r2SCAN+U predicts that the Tutton salt Cs2Cr(SO4)2·6H2O(10-2) surface (H-terminated, with O, a half layer of H, a half layer of H, H and O beneath) has a vertical relaxation of surface hydrogen (negative towards the centre of the slab) of 0.26 Å. r²SCAN gives the (001) surface of Zr3Pd4Bi2Sb2 (I-42m) (ending in half a plane of ZrBi2 over 2 Pd) a vertical relaxation of surface zirconium (negative towards the centre of the slab) of -0.16 Å and a vertical relaxation of surface bismuth (negative towards the centre of the slab) of 0.02 Å. r²SCAN predicts that the (100) surface of La(SO4)Cl (P21/c) (ending in O over SO) has a vertical relaxation of surface oxygen (negative towards the centre of the slab) of 0.00 Å. r²SCAN predicts that the CuLaTeS(011) surface (P21/c) (Cu-terminated, with Te beneath) has a vertical relaxation of surface copper (negative towards the centre of the slab) of -1.27 Å. r2SCAN+U predicts that the V2Ni2SrO8(100) surface (I41cd) (V-terminated, with O beneath) has a vertical relaxation of surface vanadium (negative towards the centre of the slab) of -1.32 Å. r2SCAN+rVV10 predicts that the Cd3HgTe4(102) surface (I-42m) (Cd3HgTe4-terminated, with Cd3HgTe4 beneath) has a vertical relaxation of surface tellurium (negative towards the centre of the slab) of 0.24 Å, a vertical relaxation of surface cadmium (negative towards the centre of the slab) of -0.61 Å and a vertical relaxation of surface mercury (negative towards the centre of the slab) of -0.61 Å. r²SCAN predicts that the sulfoapatite Ba10P6O24S(01-12) surface (terminated by BaO (out of Ba3O), with O, O (out of PO3), a half layer of Ba, PO2 (out of PO3), 2 Ba (out of Ba3O) and Ba beneath) has a vertical relaxation of surface barium (negative towards the centre of the slab) of -0.16 Å and a vertical relaxation of surface oxygen (negative towards the centre of the slab) of -0.02 Å. r²SCAN gives the Sr2PO3N(001) surface (Pnma) (Sr-terminated, with 2 O beneath) a vertical relaxation of surface strontium (negative towards the centre of the slab) of -0.18 Å. r2SCAN+rVV10 predicts that the CaSr4Te5(001) surface (I4/mmm) (SrTe-terminated, with SrTe and CaTe beneath) has a vertical relaxation of surface strontium (negative towards the centre of the slab) of -0.09 Å and a vertical relaxation of surface tellurium (negative towards the centre of the slab) of 0.05 Å. r²SCAN gives the CrLaOS2(100) surface (Pnma) (S-terminated, with Cr beneath) a vertical relaxation of surface sulfur (negative towards the centre of the slab) of -0.13 Å. r²SCAN predicts that the RuCa2O4(11-1) surface (P21/c) (O-terminated, with Ca beneath) has a vertical relaxation of surface oxygen (negative towards the centre of the slab) of -0.01 Å. r²SCAN predicts that the Cu3Au-type Pt3Cr(111) surface (Pt3Cr-terminated, with Pt3Cr beneath) has a vertical relaxation of surface chromium (negative towards the centre of the slab) of 0.03 Å and a vertical relaxation of surface platinum (negative towards the centre of the slab) of -0.02 Å. r²SCAN predicts that the PtRuY2(100) surface (P4/mmm) (terminated by a half layer of RuPt, with 2 Y beneath) has a vertical relaxation of surface ruthenium (negative towards the centre of the slab) of -0.53 Å and a vertical relaxation of surface platinum (negative towards the centre of the slab) of -0.20 Å. r2SCAN+rVV10 gives the Y4Se2S(10-17) surface (R-3m) (Y2Se-terminated, with S beneath) a vertical relaxation of surface yttrium (negative towards the centre of the slab) of -0.19 Å and a vertical relaxation of surface selenium (negative towards the centre of the slab) of 0.23 Å. r2SCAN+rVV10 predicts that the (010) surface of C12H8Br2FeN4 (Pnnm) (ending in N over H) has a vertical relaxation of surface nitrogen (negative towards the centre of the slab) of -0.31 Å. r²SCAN predicts that the calcium ferrite-type Al2CaO4(001) surface (Pnma) (O-terminated, with CaO beneath) has a vertical relaxation of surface oxygen (negative towards the centre of the slab) of -0.10 Å.